{"formula": "NbMoN2 (niobium molybdenum nitride)", "sg": "P63/mmc", "case": "(11-20) surface, 4.4 Å film", "xc": "DFT-PBE", "average nearest-neighbor distance ⟨d_NN⟩ [Å]": 2.085, "separation of the film's two opposite outermost atomic planes [Å]": 2.768, "minimum nearest-neighbour distance [Å]": 2.042}
{"formula": "Zr2O2STe", "sg": "P21", "case": "(100) surface, 17.4 Å film", "xc": "DFT (LDA)", "average nearest-neighbor distance ⟨d_NN⟩ [Å]": 2.253, "separation of the film's two opposite outermost atomic planes [Å]": 16.67, "minimum nearest-neighbour distance [Å]": 1.904}
{"formula": "PdNiBi2 intermetallic", "sg": "P-3m1", "case": "(11-20) surface, 8.5 Å film", "xc": "DFT-PBE", "average nearest-neighbor distance ⟨d_NN⟩ [Å]": 2.680, "separation of the film's two opposite outermost atomic planes [Å]": 6.404, "minimum nearest-neighbour distance [Å]": 2.618}
{"formula": "HfWC (hafnium tungsten carbide)", "sg": "P3m1", "case": "(11-20) surface, 6.2 Å film", "xc": "DFT-r2SCAN", "average nearest-neighbor distance ⟨d_NN⟩ [Å]": 2.098, "separation of the film's two opposite outermost atomic planes [Å]": 4.748, "minimum nearest-neighbour distance [Å]": 1.999}
{"formula": "lithium gallate(100) surface", "sg": "Pna21", "case": "8.1 Å film", "xc": "DFT-r2SCAN", "average nearest-neighbor distance ⟨d_NN⟩ [Å]": 1.807, "separation of the film's two opposite outermost atomic planes [Å]": 6.297, "minimum nearest-neighbour distance [Å]": 1.762}
{"formula": "LaSbTe(100) surface", "sg": "P4/nmm", "case": "6.5 Å film", "xc": "DFT-PBEsol", "average nearest-neighbor distance ⟨d_NN⟩ [Å]": 3.113, "separation of the film's two opposite outermost atomic planes [Å]": 4.403, "minimum nearest-neighbour distance [Å]": 3.055}
{"formula": "TiPtSe2Te2", "sg": "P3m1", "case": "two-dimensional (2D) nanosheet, 1 layer", "xc": "PBE+D3(BJ)", "average nearest-neighbor distance ⟨d_NN⟩ [Å]": 2.613, "thickness d from the bottommost to the topmost atom [Å]": 8.599, "a-axis lattice constant [Å]": 3.778}
{"formula": "NbPt2 intermetallic", "sg": "Immm", "case": "(010) surface, 7.9 Å film", "xc": "DFT-PBEsol", "average nearest-neighbor distance ⟨d_NN⟩ [Å]": 2.733, "separation of the film's two opposite outermost atomic planes [Å]": 5.915, "minimum nearest-neighbour distance [Å]": 2.701}
{"formula": "silica(100) surface", "sg": "P21", "case": "13.1 Å film", "xc": "DFT-PBEsol", "average nearest-neighbor distance ⟨d_NN⟩ [Å]": 1.590, "separation of the film's two opposite outermost atomic planes [Å]": 11.82, "minimum nearest-neighbour distance [Å]": 1.537}
{"formula": "HfZr3O8 (hafnium zirconium oxide)", "sg": "Immm", "case": "(001) surface, 6.9 Å film", "xc": "DFT-PBE", "average nearest-neighbor distance ⟨d_NN⟩ [Å]": 2.006, "separation of the film's two opposite outermost atomic planes [Å]": 6.385, "minimum nearest-neighbour distance [Å]": 1.927}
{"formula": "Fe2CuNi intermetallic", "sg": "P4/mmm", "case": "(110) surface, 7.1 Å film", "xc": "DFT-PBE", "average nearest-neighbor distance ⟨d_NN⟩ [Å]": 2.465, "separation of the film's two opposite outermost atomic planes [Å]": 5.354, "minimum nearest-neighbour distance [Å]": 2.445}
{"formula": "Ni3Sn", "sg": "Pmmn", "case": "(100) surface, 8.4 Å film", "xc": "DFT-PBEsol", "average nearest-neighbor distance ⟨d_NN⟩ [Å]": 2.519, "separation of the film's two opposite outermost atomic planes [Å]": 6.631, "minimum nearest-neighbour distance [Å]": 2.487}
{"formula": "Hf3ZrCN(010) surface", "sg": "Amm2", "case": "7.5 Å film", "xc": "DFT-PBEsol", "average nearest-neighbor distance ⟨d_NN⟩ [Å]": 2.209, "separation of the film's two opposite outermost atomic planes [Å]": 6.596, "minimum nearest-neighbour distance [Å]": 2.172}
{"formula": "2H-cuprous aluminate(11-20) surface", "case": "4.3 Å film", "xc": "DFT-PBEsol", "average nearest-neighbor distance ⟨d_NN⟩ [Å]": 1.808, "separation of the film's two opposite outermost atomic planes [Å]": 2.928, "minimum nearest-neighbour distance [Å]": 1.766}
{"formula": "NiAs-type chromium monotelluride(10-10) surface", "case": "3.5 Å film", "xc": "DFT-PBEsol", "average nearest-neighbor distance ⟨d_NN⟩ [Å]": 2.748, "separation of the film's two opposite outermost atomic planes [Å]": 2.273, "minimum nearest-neighbour distance [Å]": 2.748}
{"formula": "zinc-blende CdTe", "sg": "F-43m", "case": "(110) surface, 9.2 Å film", "xc": "DFT-PBEsol", "average nearest-neighbor distance ⟨d_NN⟩ [Å]": 2.758, "separation of the film's two opposite outermost atomic planes [Å]": 7.358, "minimum nearest-neighbour distance [Å]": 2.752}
{"formula": "ZrSi2-type hafnium digermanide(010) surface", "case": "14.7 Å film", "xc": "DFT-PBEsol", "average nearest-neighbor distance ⟨d_NN⟩ [Å]": 2.693, "separation of the film's two opposite outermost atomic planes [Å]": 12.84, "minimum nearest-neighbour distance [Å]": 2.624}
{"formula": "In2GaSb3Te9", "case": "two-dimensional (2D) nanosheet", "xc": "DFT-PBEsol", "average nearest-neighbor distance ⟨d_NN⟩ [Å]": 2.896, "thickness d from the bottommost to the topmost atom [Å]": 7.025, "a-axis lattice constant [Å]": 7.251, "mean interatomic distance between indium and its 6 nearest neighbouring atoms [Å]": 2.980, "mean interatomic distance between gallium and its 6 nearest neighbouring atoms [Å]": 2.874}
{"formula": "periclase (magnesium oxide)", "case": "(110) surface, 9.0 Å film", "xc": "DFT-PBE", "average nearest-neighbor distance ⟨d_NN⟩ [Å]": 2.047, "separation of the film's two opposite outermost atomic planes [Å]": 7.424, "minimum nearest-neighbour distance [Å]": 2.016}
{"formula": "C16 Zr2Ni", "sg": "I4/mcm", "case": "(101) surface, 6.1 Å film", "xc": "DFT-PBE", "average nearest-neighbor distance ⟨d_NN⟩ [Å]": 2.617, "separation of the film's two opposite outermost atomic planes [Å]": 4.560, "minimum nearest-neighbour distance [Å]": 2.564}
{"formula": "Zr2SnPtS8 (zirconium tin platinum sulfide)", "sg": "C2/m", "case": "two-dimensional (2D) nanosheet, 2 layers", "xc": "PBE+D3(BJ)", "average nearest-neighbor distance ⟨d_NN⟩ [Å]": 2.466, "thickness d from the bottommost to the topmost atom [Å]": 8.673, "mean interlayer spacing ⟨d⟩ [Å]": 5.632}
{"formula": "MnP-type palladium monogermanide(010) surface", "case": "3.5 Å film", "xc": "DFT-PBEsol", "average nearest-neighbor distance ⟨d_NN⟩ [Å]": 2.505, "separation of the film's two opposite outermost atomic planes [Å]": 2.669, "minimum nearest-neighbour distance [Å]": 2.505}
{"formula": "indium antimonide", "case": "(110) thin film, about 9 Å thick, with N for the outermost Sb", "xc": "DFT-PBEsol", "average nearest-neighbor distance ⟨d_NN⟩ [Å]": 2.370, "thickness d from the bottommost to the topmost atom [Å]": 5.316, "nearest-neighbour separation between a substitutional atom and the host film [Å]": 2.110}
{"formula": "tungsten disilicide", "case": "(0001) thin film, about 9 Å thick, with Mo for the outermost W", "xc": "DFT-PBEsol", "average nearest-neighbor distance ⟨d_NN⟩ [Å]": 2.484, "thickness d from the bottommost to the topmost atom [Å]": 6.677, "nearest-neighbour separation between a substitutional atom and the host film [Å]": 2.424}
{"formula": "TiZrNTe2", "sg": "R3m", "case": "two-dimensional (2D) nanosheet, 2 layers", "xc": "PBE+D3(BJ)", "average nearest-neighbor distance ⟨d_NN⟩ [Å]": 2.476, "thickness d from the bottommost to the topmost atom [Å]": 16.24, "mean interlayer spacing ⟨d⟩ [Å]": 9.847}
{"formula": "ZrSSe", "sg": "C2/m", "case": "two-dimensional (2D) nanosheet, 1 layer", "xc": "r²SCAN+D3(BJ)", "average nearest-neighbor distance ⟨d_NN⟩ [Å]": 2.598, "thickness d from the bottommost to the topmost atom [Å]": 3.190, "a-axis lattice constant [Å]": 3.738, "cell length b [Å]": 6.462}
{"formula": "calcium stannate(001) surface", "sg": "Pnma", "case": "5.6 Å film", "xc": "DFT-PBE", "average nearest-neighbor distance ⟨d_NN⟩ [Å]": 2.079, "separation of the film's two opposite outermost atomic planes [Å]": 4.615, "minimum nearest-neighbour distance [Å]": 1.974}
{"formula": "GaAlAs2 (gallium aluminum arsenide)", "sg": "Pmc21", "case": "(010) surface, 20.8 Å film", "xc": "DFT-PBEsol", "average nearest-neighbor distance ⟨d_NN⟩ [Å]": 2.444, "separation of the film's two opposite outermost atomic planes [Å]": 19.05, "minimum nearest-neighbour distance [Å]": 2.375}
{"formula": "AuAg intermetallic", "sg": "R-3m", "case": "(10-10) surface, 6.8 Å film", "xc": "DFT-PBE", "average nearest-neighbor distance ⟨d_NN⟩ [Å]": 2.838, "separation of the film's two opposite outermost atomic planes [Å]": 5.623, "minimum nearest-neighbour distance [Å]": 2.819}
{"formula": "In3GaP4 (indium gallium phosphide)", "sg": "Cm", "case": "(010) surface, 4.1 Å film", "xc": "DFT-r2SCAN", "average nearest-neighbor distance ⟨d_NN⟩ [Å]": 2.390, "separation of the film's two opposite outermost atomic planes [Å]": 3.050, "minimum nearest-neighbour distance [Å]": 2.289}
{"formula": "wurtzite zinc telluride(10-10) surface", "case": "14.8 Å film", "xc": "DFT-PBEsol", "average nearest-neighbor distance ⟨d_NN⟩ [Å]": 2.587, "separation of the film's two opposite outermost atomic planes [Å]": 12.79, "minimum nearest-neighbour distance [Å]": 2.511}
{"formula": "RhPd intermetallic", "case": "(110) thin film, about 8 Å thick ({100} on the underlying cubic axes), with Pt for the outermost Pd", "xc": "DFT-PBEsol", "average nearest-neighbor distance ⟨d_NN⟩ [Å]": 2.668, "thickness d from the bottommost to the topmost atom [Å]": 5.722, "nearest-neighbour separation between a substitutional atom and the host film [Å]": 2.665}